Calculated properties

| formula | space group | functional | net spin moment [μB/atom] |
|---|---|---|---|
| TiFeCoSn | F-43m | PBEsol+SOC | 0.3 |